| Crystal | Space group | Functional | Magnitude of the valence-band spin splitting [meV] | Valence-band spin-splitting coefficient α [eV Å] | Conduction-band spin splitting [meV] | Spin-splitting parameter α of the conduction band [eV Å] |
|---|---|---|---|---|---|---|
| Ag₆Se₂S | C2/c | r2SCAN with spin–orbit coupling | 0.00 | 0.00 | 0.00 | 0.00 |
| C9H11N3O2 | P-1 | r2SCAN with spin–orbit coupling | 0.00 | 0.00 | 0.00 | 0.00 |